DFT results

Task: estimate the r²SCAN result for In<sub>15</sub>Sn<sub>4</sub>Bi (P4/mmm).
Answer: CIELAB lightness 94, CIELAB a* 0.00, CIE 1976 b* coordinate 0.00 and CIELAB chroma 1

Q: What does r²SCAN give for Hf<sub>2</sub>Ni<sub>2</sub>Cu<sub>2</sub>InAl (P-4m2)?
A: The CIELAB lightness is 70, the CIELAB a* is 5, the CIE 1976 b* coordinate is 4 and the CIELAB chroma is 7.

Q: What does r²SCAN give for ZrCoIn (P-62m)?
A: The CIELAB lightness is 79, the CIELAB a* is -1, the CIE 1976 b* coordinate is 1 and the CIELAB chroma is 2.

Q: What does r²SCAN give for Ba<sub>2</sub>Ag<sub>5</sub>Zn<sub>4</sub> (C2/m)?
A: The CIELAB lightness is 84, the CIELAB a* is 0.00, the CIE 1976 b* coordinate is 4 and the CIELAB chroma is 4.